* α-cristobalite SiO2(101) surface with 4.9 NH2/nm², loss peak (mostly the antisymmetric N-H stretch of weakly hydrogen-bonded NH2 bonded to Si; the higher in wavenumber of 2 such) in the infrared difference spectrum (after less before, reacting groups only, field normal to the surface, 20 cm-1 line width) of the step N-H* + HfCl4 → N-HfCl3* + HCl, A_cell = 1.6 nm²: r²SCAN+rVV10 (remark: not checked against measurements; one of several forms of this termination; the product may have lower forms) lost infrared intensity, normalised to one cell and quoted for a single line of matching height 18 km/mol
* InGaZnO4 in P2/m, Li on Zn's site next to N on O's site, Ga and Zn ordered in rows, charge +3, spin 1/2, on the O site with 2 Ga and 2 Zn at a mean 1.99 Å, about C1 symmetry, nucleus: Ga with 5 O at 1.86 to 2.12 Å, 3.25 Å from the atom with the most spin: HSE06 (remark: the isotropic part lacks core polarization) isotropic hf interaction constant a of ⁶⁹Ga 26.9 MHz, axial hyperfine coupling constant b of ⁶⁹Ga (with A∥ = a + 2b) 2.93 MHz
* HfO2, polar orthorhombic phase (Pca21), biaxial strain 0% in the (011) film plane, domain-wall-free switching along the path that swaps polar and spacer layers: HSE06 on r²SCAN+rVV10 geometries (remark: not checked against measurements) activation barrier for ferroelectric switching 81.4 meV per formula unit
* H-transfer step from adsorbed CCHCH2CO to the Ru(0001) surface, CCHCH2CO* → CCHCHCO* + H*: RPBE//rev-vdW-DF2 (remark: not checked against measurements) ΔE of reaction with adsorbates at infinite separation -0.33 eV
* Si(111) with a single hydrogen atom chemisorbed on each first-layer silicon atom, etch step (*Si)SiI3 → *SiI + SiI2(g) (SiI2 leaving), 1.15 nm² slab model: transition-state theory on HSE06-D3(BJ)//r²SCAN+rVV10 with a CCSD(T) cluster correction (remark: r2SCAN+rVV10 missed its lab check on barriers) base-10 logarithm of the rate constant k (s⁻¹) for crossing the activation barrier at 25 °C -14.5, base-10 logarithm of the rate constant k (s⁻¹) for crossing the activation barrier at 250 °C -2.7, base-10 logarithm of the rate constant k (s⁻¹) for crossing the activation barrier at 600 °C 3.6